GGA-PBEsol predicts that AlIn3Sb4 (Cm) (ordered Cm structure with 42% unlike-atom pairs) has a volume of 33 Å³/atom.